Calculated properties

Within DFT-r2SCAN, Y2AgZn16 (R3m) is found to have a permittivity at 633 nm (ε1) of 1.4 and a permittivity at 633 nm (ε2) of 23.
Zn₂NiSbO₆ (P2₁/m) was studied in r²SCAN+U, where its quadrupole coupling size (Sb) equals 210 MHz and its highest NQR line (Sb) equals 59.8 MHz.
Ca₃FeRhO₆ (R3̄c) was studied in r²SCAN+U, where its largest spin moment within a sphere equals 3.94 μB.
Within r²SCAN shifted to the HSE06 gap, Ca₂LaNbO₆ (R3) is found to have a refractive index at long wavelengths of 1.99, an electronic permittivity of 3.95, a refractive index at 589 nm of 2.03, a birefringence at long wavelengths of 0.051, a birefringence at 589 nm of 0.055 and a Abbe number of 33.
Within DFT-r2SCAN, BaCu₂Ge₂O₇ (Pnma) is found to have an electron mass (along c) of 3.0 m_e and an electron mass (along a) of 34 m_e.
Within DFT-r2SCAN, CaPd4Zn2Al (R-3m) is found to have a width of hyperbolic range of 0.00 eV and a mean interband ε2 from 800 to 2500 nm of 25.
LaPd₄Zn₂Al (R3̄m) was studied in DFT-r2SCAN, where its field gradient Vzz (La) equals -15.5 ×10²¹ V/m², its field gradient's asymmetry (La) equals 0.00, its quadrupole coupling size (La) equals 77.4 MHz, its highest NQR line (La) equals 16.6 MHz, its field gradient Vzz (Zn) equals 3.56 ×10²¹ V/m² and its field gradient's asymmetry (Zn) equals 0.00.
Mn₂Rh₃Sn (Cmmm) was studied in DFT-r2SCAN, where its sizes of spin moments (with spin-orbit coupling, Mn) equals 4.01 μB, its sizes of spin moments (with spin-orbit coupling, Rh) equals 0.47 μB and its net spin moment (with spin-orbit coupling) equals 9.41 μB per formula unit.
Within r²SCAN + spin-orbit coupling, S (Cc) is found to have a valence spin splitting of 0.00 meV and a conduction spin splitting of 4 meV.
W3Mo3B4 (Amm2) was studied in DFT-r2SCAN, where its formation energy equals -0.34 eV per atom.
Within r²SCAN+rVV10, C2S2Cl4 (P21/c) is found to have a nearest neighbours (C–Cl) of 1.78 Å and a nearest neighbours (C–S) of 1.82 Å.
Ba₂Pd₃In₆ (P6̄2m) was studied in DFT-r2SCAN, where its unscreened plasma energy of free electrons equals 3.88 eV, its least unscreened plasma energy over polarisations equals 3.53 eV, its lowest plasmon equals 10.69 eV, its plasmonic quality −ε1/ε2 at 633 nm equals 0.61, its sunlight absorbed by an opaque piece equals 34 % and its daylight through a 10 nm film equals 31 %.